compound	space group	system	theory	remark	result
amorphous In-Ga-Zn-O (In:Ga:Zn = 2:1:3)	-	Zn atom (bonded to 4 O; 2.85 Å from the defect) at interstitial H (charge -1; as a hydroxyl; nearest metals In at 2.5 Å, In at 2.5 Å, Zn at 2.9 Å, In at 2.9 Å and Zn at 3.0 Å)	LAK on r²SCAN geometries	such values missed their lab check; a learned potential made the glass; metals trap two of the electrons, and in HSE06 such forms are almost never as stable as charge +1; includes a lasting rearrangement of the glass	⁶⁷Zn quadrupole coupling constant (C_Q) 41.7 MHz
clean (0001) surface of cobalt	-	surface Co atom (bonded to H and 9 Co; level with the adsorbate-free surface's top heavy atom; one of 2 alike) beside the adsorbed product of the step NH3 → NH2* + H* (NH3 dissociates at a bond to H), adsorption density 1.19 nm⁻²	PBEsol ΔSCF on r²SCAN+rVV10 geometries	the product may have lower forms; about the mean of a spin-split line	E<sub>B</sub>(Co 2p3/2) − E<sub>B</sub>(substrate Co 2p3/2) -0.17 eV
Nb	Im-3m	dissolved Ca	RPBE on r²SCAN geometries	the same calculation in r2SCAN missed its lab check on differences between solutes	equilibrium E<sub>a</sub> for diffusion via vacancies, from the ground-state site 2.55 eV
amorphous In-Ga-Zn-O (In:Ga:Zn = 1:2:1)	-	O atom (bonded to 2 Ga and 1 Zn at 1.81 to 1.90 Å), quenched, defect-free, sample ID 8	r²SCAN with semicore states	such values missed their lab check; a learned potential made the glass	NQCC C_Q for ¹⁷O 5.66 MHz
C	Fd-3m	Cl on C's site, net spin 3 μB at charge 0 and 2 μB at charge -1	HISS	the spin is unsure; from an extrapolated curve; such barriers missed their lab check, and real ones can be far lower	electron capture barrier E<sub>b</sub> (classical, CCD, initial charge state q = 0) 0.58 eV
AlH<sub>2</sub>Cl(ads) → AlHCl(ads) + H(ads) on Al-terminated D023-ZrAl<sub>3</sub>(110)	-	-	harmonic transition-state theory on RPBE//rev-vdW-DF2	-	log10 of the forward rate constant in s⁻¹ at 200 °C 10.1; log10 of the forward rate constant in s⁻¹ at 300 °C 10.7; log10 of the forward rate constant in s⁻¹ at 400 °C 11.2; log10 of the reverse reaction rate per site in s⁻¹ at unit coverages and 300 °C 11.7; common logarithm of the reaction probability per molecule striking the surface from the gas at 300 °C 0.0
single silicon atom on the (100) face of molybdenum	-	-	transition-state theory on RPBE with PBEsol's prefactor	the same calculation in r2SCAN+rVV10 missed its lab check on barriers	per-path rate constant for hopping in the direction with the second-lowest barrier at 25 °C 1.8e-19 s⁻¹; per-path rate constant for hopping in the direction with the second-lowest barrier at 100 °C 4.3e-13 s⁻¹; per-path rate constant for hopping in the direction with the second-lowest barrier at 250 °C 7.8e-06 s⁻¹; per-path rate constant for hopping in the direction with the second-lowest barrier at 400 °C 0.083 s⁻¹
tungsten diselenide	-	W PKA, 2H, PKA with 6 Se neighbours, 150 atoms, T = 0 K, r2SCAN+rVV10 lattice, direction [-1 0.5 0.5 0.29], 24° from the closest bond vector, passing 1.0 Å from the Se atom 2.3 Å ahead, one run with E<sub>PKA</sub> = 35.7 eV	r²SCAN	not checked against measurements	stored energy E<sub>stored</sub> of the displacement damage after structural relaxation 14.31 eV
α-Al2O3	R-3c	C on Al's site next to Y on Al's site, charge 0, spin 1/2, about C1 symmetry, nucleus: O with 4 Al at 1.85 to 1.98 Å, 2.5 Å from the atom with the most spin	r²SCAN on HSE06 geometries	-	C<sub>Q</sub>(¹⁷O) 2.47 MHz; spin density integrated over the atom's Voronoi cell 0.025 electrons
protolytic elimination of HF from W(CH<sub>3</sub>O)F<sub>5</sub> + CH<sub>3</sub>OH to form W(CH<sub>3</sub>O)<sub>2</sub>F<sub>4</sub> in the gas phase	-	-	ωB97M-V//ωB97X-D3(BJ)	-	Eckart tunnelling factor κ at 100 °C for the highest TS 1; Eckart tunnelling factor κ at 200 °C for the highest TS 1; Eckart tunnelling factor κ at 300 °C for the highest TS 1; Eckart tunnelling factor κ at 400 °C for the highest TS 1
hydroxylated (-111) surface of monoclinic ZrO<sub>2</sub> with 4.5 bridging OH groups per nm²	-	surface O atom (bonded to 3 Zr, and to Si of the adsorbate; 0.9 Å below the adsorbate-free surface's top heavy atom) beside intact adsorbed SiH2I2, adsorption density 0.75 nm⁻²	r²SCAN+rVV10	at best metastable, as a reacted form is lower; a bond of the surface opens	minimum bond distance r<sub>min</sub>(O–Zr) 2.26 Å; maximum O–Zr bond length 2.36 Å; O–Si bond length to the adsorbate 1.79 Å
a regular Si-Si bond with added N near the interface of SiO2 on Si(001) (model 3)	-	1.6 Å into the Si from interface 1	HSE06	one site in one model; its rebonding leaves an atom further out short of a bond	total spin magnetisation in charge state 0 1 μ_B; shortest bond length of the N atom, to Si, charge state 0 1.725 Å; IAO atomic charge of N for the defect in charge state 0 -1.10 e; highest Hirshfeld atomic spin density, on Si, q = 0 0.39 μ_B